Formula	Symmetry	System	Method	Remark	Result
In₃RhCa₃Ge₂	-	thin (101̄0)-oriented layer, ~13 Å thick, indexed on the ordered crystal's axes, outermost Ca replaced by Ba	HSE06	-	D(E) averaged from about 0.2 eV below to about 0.2 eV above EF 0.525 states/eV per atom
AuPt₂	#139	-	v2-sregTM	-	D(E) averaged from about 0.2 eV below to about 0.2 eV above EF 1.212 states/eV per atom; average electron speed at the Fermi level 3.696 10⁵ m/s
BiCa(110) surface	#123	d_slab = 10.5 Å	r2SCAN+D3(BJ)	doubtful	D(E) averaged from about 0.2 eV below to about 0.2 eV above EF 0.300 states/eV per atom
Al₂Cr	-	thin (001)-oriented layer, ~12 Å thick, outermost Al replaced by Ga	r2SCAN	-	D(E) averaged from about 0.2 eV below to about 0.2 eV above EF 0.435 states/eV per atom; spin polarization near the Fermi level -5.08 %; maximum atom-resolved spin moment 3.616 μ_B